Computed values

r²SCAN+rVV10 predicts that Mg₂ThSe₄ [Cccm] has a formation energy of -1.60 eV per atom.
DFT-r2SCAN predicts that Cs2TlSrBr5 [Cmc21] has a formation energy of -1.90 eV per atom.
r²SCAN+U predicts that BaFe₂O₄ (barium monoferrite) [P-31m] has a formation energy of -2.16 eV per atom.
r²SCAN+rVV10 gives CsCu3Te2 [P-3m1] a formation energy of -0.28 eV per atom.
DFT-r2SCAN predicts that Li₂PdSb [F-43m] has a formation energy of -0.70 eV per atom.
r²SCAN+rVV10 gives Ag₃Au₂SbTe₄ [Cmc2₁] a formation energy of -0.01 eV per atom.
DFT-r2SCAN predicts that Co₅Se₄ [R3m] has a formation energy of -0.11 eV per atom.
DFT-r2SCAN predicts that YScGe [I4/mmm] has a formation energy of -0.85 eV per atom.